First-principles data

With r²SCAN, we obtain for Sr/Sn co-substituted GaN in the layered hexagonal phase, kept flat, with cation-site fractions of 16.7% and 16.7%, respectively (stress-free, one quasi-random Ga32Sr8Sn8N48 cell) (remark: not checked against measurements) a cell parameter a of 3.504 Å and a c-axis lattice parameter of 5.010 Å.

With RPBE on r2SCAN+rVV10 geometries, we obtain for a metal-ferroelectric-metal stack of (001)-oriented P4mm BaTiO3 and Pt(001) electrodes at zero bias (17 cation planes thick, ending in BaO, at -3% biaxial strain, fcc Pt strained to fit the film, abrupt single-domain model) (remark: the same calculation in HSE06 missed its lab check) a Φn (P pointing away from the interface) of 0.40 eV, an n-type SBH (polarization into the interface) of 0.67 eV, a depth of the valence-band maximum below the electrode Fermi level (P away from the interface) of 1.58 eV and a Φp (P pointing toward the interface) of 1.31 eV.

Calculations on a (V_As + 2H) defect near the Al2O3/In0.5Ga0.5As(001) interface with cation termination of the In0.5Ga0.5As (2.0 Å into the In0.5Ga0.5As from interface 1, the upper cation-terminated (001) face of In0.5Ga0.5As against Al2O3) with HSE (remark: one site in one model; the passivant doesn't stay bonded at the defect; its depth differs with its charge) yield a total spin magnetic moment (q = +5) of 0.00 Bohr magnetons.

With r²SCAN, we obtain for a Ga vacancy near the amorphous HfO2/amorphous InGaZnO4 interface (1.0 Å into the amorphous InGaZnO4 from interface 1) (remark: one site in one model; a metastable level in HSE06; the glass itself may hold the carrier; includes a wider rearrangement of the stack; an unsure charge correction; a broken-symmetry spin state; the same calculation in HSE06 missed its lab check) a +4/+3 CTL referenced to the VBM of amorphous InGaZnO4 of 0.44 eV and a +2/+1 CTL referenced to the VBM of amorphous InGaZnO4 of 1.13 eV.

With r2SCAN molecular dynamics, we obtain for the recoil ejection of HfF2 from the surface of fluorinated monoclinic HfO2(-111), with 18.3 F per nm², then modified (O replaced by 2 F: 2.3 per nm²) (kick along the outward normal to the group HfF2 as a whole, which has 5 Hf-F bonds to the surface and whose Hf lies 1.52 Å below the highest atom, 1.31 nm² cell at 0 K, one trajectory after a recoil of 10.04 eV, the departing fragment being the kicked atoms with any ligands that hung on them, less any that have broken away) (remark: may be off, as the trajectory didn't conserve energy well) a perpendicular kinetic energy of the ejecting fragment, t = 231.67 fs of 0.97 eV, a perpendicular kinetic energy of the ejecting fragment, t = 292.24 fs of 0.67 eV and a perpendicular kinetic energy of the ejecting fragment, t = 370.09 fs of 0.63 eV.

Calculations on the O–O complex (O_N–O_N) in h-BN (at the measured lattice, charge +1, spin 1/2, about Cs symmetry, nucleus: N with 3 B at 1.42 to 1.46 Å, 2.89 Å from the atom with the most spin, mean of 2 alike) with HSE yield a principal component of A(¹⁴N) with the smallest absolute value of 0.03 MHz, a nitrogen-14 hyperfine interaction tensor eigenvalue with the middle absolute value of 0.35 MHz, a largest-magnitude principal component of the nitrogen-14 hyperfine interaction of 0.51 MHz and a core-polarization contribution to the ¹⁴N isotropic hyperfine coupling constant of -0.09 MHz.

With r²SCAN, we obtain for the Ti–O complex (Ti_Zr–O_i) in m-ZrO2 (in its lowest form at each charge) (remark: not checked against measurements) a relaxation volume in charge state +1 with the Fermi level at the valence band maximum of 2.7 Å³ and a relaxation volume of the defect with charge +1, electron chemical potential at the CBM of 2.8 Å³.

Calculations on *AlFI → *AlI + *F on Ni2Al3(10-11) (Al-terminated) with harmonic transition-state theory on rev-vdW-DF2 (remark: this method missed its lab check on barriers) yield a log10(kf/s⁻¹) at 200 °C of 8.3, a log10(kf/s⁻¹) at 300 °C of 9.0, a log10(kf/s⁻¹) at 400 °C of 9.4 and a log10 of the reverse rate coefficient in s⁻¹ per surface site at 300 °C, for unit coverages of the reacting species of 7.1.

With r²SCAN, we obtain for Ru in P6_3/mmc, hexagonal (in shear on (0001) along [2-1-10], other stresses relaxed) (remark: past the first instability in r2SCAN) a relative change in shear-plane spacing at 10.5% shear strain of 0.8 %, a relative change in shear-plane spacing at 14% shear strain of 1.4 %, a relative change in shear-plane spacing at 15.9% shear strain of 1.7 %, a relative change in shear-plane spacing at 17.5% shear strain of 2.0 %, a relative change in shear-plane spacing at 18.4% shear strain of 2.2 % and a relative change in shear-plane spacing at 19.2% shear strain of 2.3 %.

With rev-vdW-DF2, we obtain for Al(CH3CH(CH2)CH3)I2 adsorbed on Al/Cu-terminated η2-CuAl(001) (axes b < c < a) a zero-point energy change on adsorption (ΔZPE) of -0.01 eV, a net Bader charge of the adsorbate of -0.35 e, a Δφ on adsorption at 1.23 nm² per adsorbate of 0.14 eV and a highest harmonic vibrational frequency of the adsorbate of 2997 1/cm.

With PBEsol on r2SCAN+rVV10 geometries, we obtain for a polar Pca2_1 Hf0.5Zr0.5O2(001) slab between the (110) faces of two niobium electrodes shorted together (8 cation planes thick, ordered alloy, bcc Nb strained to fit the film, abrupt single-domain model, polarization counted from cubic fluorite) (remark: the same calculation in HSE06 missed its lab check) an n-type SBH (polarization into the interface) of 0.85 eV.

Calculations on the conversion of adsorbed cod and O into adsorbed cyclo[CCH2CH2CHCHCH2CH2CH] and OH on Rh(100) (cod: 1,5-cyclooctadiene) with rev-vdW-DF2 yield a breaking C-H bond distance at the TS of 1.38 Å, a H-O separation at the saddle point for the nascent bond of 1.25 Å, a modulus of the imaginary harmonic frequency of the transition structure on a rigid slab of 1450 1/cm, a q_Bader(ads) at the TS of -0.75 e and a change in forward activation energy on including zero-point energy of -0.13 eV.

Calculations on a single Zn adatom at an A step (with a square microfacet) of Zn(0001) with r2SCAN+rVV10 yield a first-neighbour Zn distance at the step foot of 2.50 Å, a q_Bader at the step foot of 0.02 e and a size of the Hirshfeld local spin moment at the step foot of 0.00 Bohr magnetons.

Calculations on the reaction SiCl4* → SiCl3* + Cl* on Ru/Si-terminated CsCl-type RuSi(110) precovered with 2.1 tmm per nm² (0.97 nm² cell, tmm: trimethylenemethane) with rev-vdW-DF2 (remark: this method missed its lab check on clean surfaces' barriers; DFT didn't follow the whole path) yield an Ea from the adsorbed reactant of 0.68 eV and an ETS − E(gas-phase reactant) of 0.21 eV.

With GGA-PBEsol, we obtain for the band of the antisymmetric Ga-N stretch of N bonded to three Ga and Si (mixed with the Ga-N stretch of N bonded to two C and Ga; the lower in wavenumber of 2 such; one mode per cell) at the reacting site after the step SiMe3(NMe2) → SiMe3* + NMe2* on bare GaN(10-10) (1.0 nm² cell) (remark: the product may have lower forms) a harmonic normal-mode frequency of 523 1/cm.

Calculations on a C atom (in C2H7O3Ti; bonded to 3 H and O; one of 2 alike) of the adsorbed product of the step O-Ti(OMe)3* + H2O → O-Ti(OH)(OMe)2* + MeOH (earlier: Ti(OMe)4 monomer binds at O-H and loses OMe as MeOH) on hydroxylated anatase TiO2 (001) facet with 4.7 singly coordinated OH groups per nm² (coverage 0.78 per nm²) with PBEsol ΔSCF on r2SCAN+rVV10 geometries (remark: its lab check passed, but had no case like this; the real surface's full reconstruction is left out; the product may have lower forms) yield a BE(C 1s) relative to E_vac of the surface prior to adsorption (single-line experimental calibration) of 291.53 eV.